Simulation summary

HSE06 hybrid DFT predicts that a Ga_Ge center in GeSiS₃ in P2₁/c has an E(0/+) - E_VBM of 1.30 eV, an E_CBM - E(0/+) of 1.60 eV, an E(−/0) - E_VBM of 1.41 eV and an E_CBM - E(−/0) of 1.49 eV.
r2SCAN meta-GGA gives the Al_Si–Cuᵢ center in alpha-quartz SiO₂ (remark: the host may rearrange around Al_Si–Cu_i(-2)) an E(2−/0) - E_VBM of 5.86 eV.
r2SCAN with HSE06 band edges gives a Sᵢ center in Er₂HfS₅ in Pnma (remark: further charges may be stable; 4f levels left out) an E(0/2+) - E_VBM of 0.57 eV, an E_CBM - E(0/2+) of 1.50 eV, an E(2−/0) - E_VBM of 1.93 eV and an E_CBM - E(2−/0) of 0.15 eV.
r2SCAN with HSE06 band edges predicts that a Ho_Ca center in Ca₂GeSiN₄ in I-4 (site 2a at 0 0 0) (remark: further charges may be stable; 4f levels left out) has an E(−/+) - E_VBM of 3.74 eV, an E_CBM - E(−/+) of 1.27 eV, an E(3−/−) - E_VBM of 4.28 eV and an E_CBM - E(3−/−) of 0.72 eV.
r2SCAN with HSE06 band edges predicts that S on N's site in Li6NBr3 in Ibca (site 8a at 0 0 0) has an E(0/+) - E_VBM of 3.40 eV and an E_CBM - E(0/+) of 0.08 eV.
r2SCAN with HSE06 band edges gives an O_F center in ScRhF₆ in R-3 an E(−/0) - E_VBM of 2.69 eV and an E_CBM - E(−/0) of 1.63 eV.
r2SCAN with HSE06 band edges gives an Agᵢ center in YAgSe₂ in P2₁2₁2₁ an E(0/+) - E_VBM of 2.00 eV and an E_CBM - E(0/+) of 0.05 eV.
HSE06 hybrid DFT predicts that a Liᵢ center in Mg₂Si in Fm-3m has an E(0/+) - E_VBM of 0.56 eV and an E_CBM - E(0/+) of 0.00 eV.
r2SCAN with HSE06 band edges gives interstitial In in BaIn2O4 in P21/m (remark: further charges may be stable) an E(+/3+) - E_VBM of 1.96 eV and an E_CBM - E(+/3+) of 1.74 eV.
r2SCAN with HSE06 band edges predicts that a Be_B center in Al₇BN₈ in Cm (remark: further charges may be stable) has an E(−/0) - E_VBM of 1.06 eV and an E_CBM - E(−/0) of 4.02 eV.
HSE06 hybrid DFT gives interstitial Sb in InSbO4 in P21/c (remark: further charges may be stable) an E(0/+) - E_VBM of 2.71 eV and an E_CBM - E(0/+) of 0.02 eV.
HSE06 hybrid DFT gives an O_P center in Sr₂ZnBiP in P2₁/m an E(0/+) - E_VBM of 0.53 eV, an E_CBM - E(0/+) of 0.31 eV, an E(−/0) - E_VBM of 0.64 eV and an E_CBM - E(−/0) of 0.20 eV.
r2SCAN with HSE06 band edges predicts that Co on Sr's site in SrAu2O4 in I41/a has an E(0/+) - E_VBM of 0.86 eV and an E_CBM - E(0/+) of 2.40 eV.
DD-RSH-CAM predicts that a Te_As center in Ca₅Ga₂As₆ in Pbam (site 4h at 0.16 0.1 0.5) (remark: further charges may be stable) has an E(−/+) - E_VBM of 0.67 eV and an E_CBM - E(−/+) of 0.09 eV.
HSE06 hybrid DFT gives Mg vacancy in Mg3MoN4 in Pmn21 (site 2a at 0 0.16 0) (remark: further charges may be stable) an E(2−/−) - E_VBM of 1.33 eV and an E_CBM - E(2−/−) of 2.93 eV.
HSE06 hybrid DFT gives an Inᵢ center in 2H delafossite CuInO₂ (remark: further charges may be stable) an E(+/2+) - E_VBM of 0.31 eV and an E_CBM - E(+/2+) of 1.37 eV.
r2SCAN with HSE06 band edges gives a F_S center in ordered ZnSe₀.₈S₀.₂ in R3m an E(−/+) - E_VBM of 1.93 eV and an E_CBM - E(−/+) of 0.52 eV.
HSE06 hybrid DFT predicts that the N_O–Liᵢ center in baddeleyite-type HfO₂ (remark: some electrons of N_O–Li_i(-2) may be the host's own) has an E(2−/0) - E_VBM of 5.63 eV and an E_CBM - E(2−/0) of 0.06 eV.
r2SCAN with HSE06 band edges predicts that Mg on Cu's site in BaCuSeF in P4/nmm has an E(−/+) - E_VBM of 2.32 eV and an E_CBM - E(−/+) of 0.23 eV.
Experimentally, AlN (P63mc) has a defect level below the conduction band of 62 meV (for Si, donor ionization energy, Si on cation site) and a defect level below the conduction band of 250 meV (for Si, donor). HSE06 hybrid DFT gives a Si_N center in wurtzite AlN (remark: further charges may be stable) an E(2+/3+) - E_VBM of 1.23 eV, an E_CBM - E(2+/3+) of 4.37 eV, an E(+/2+) - E_VBM of 1.65 eV, an E_CBM - E(+/2+) of 3.95 eV, an E(0/+) - E_VBM of 2.29 eV and an E_CBM - E(0/+) of 3.31 eV.
HSE06 hybrid DFT predicts that a Nb_Zr center in tetragonal perovskite SrZrO₃ (remark: The perfect crystal gains by a distortion that a defect or a carrier set off in another calculation, so it is probably unstable at 0 K, and these numbers are for the undistorted form) has an E(0/+) - E_VBM of 4.20 eV, an E_CBM - E(0/+) of 1.02 eV, an E(−/0) - E_VBM of 4.69 eV and an E_CBM - E(−/0) of 0.53 eV.
PBE0 predicts that the Zn_Ga–Gaᵢ center in monoclinic Ga₂O₃ (remark: at or just beyond a band edge in HSE06) has an E(0/2+) - E_VBM of 4.69 eV and an E_CBM - E(0/2+) of 0.21 eV.
r2SCAN with HSE06 band edges predicts that a Biᵢ center in Bi₁₀Mo₃O₂₄ in C2 (remark: further charges may be stable) has an E(3−/−) - E_VBM of 3.09 eV and an E_CBM - E(3−/−) of 0.72 eV.
HSE06 hybrid DFT gives a S_Hg center in HgCd₂S₃ in Cc (remark: further charges may be stable) an E(+/2+) - E_VBM of 0.11 eV, an E_CBM - E(+/2+) of 1.41 eV, an E(0/+) - E_VBM of 0.80 eV and an E_CBM - E(0/+) of 0.72 eV.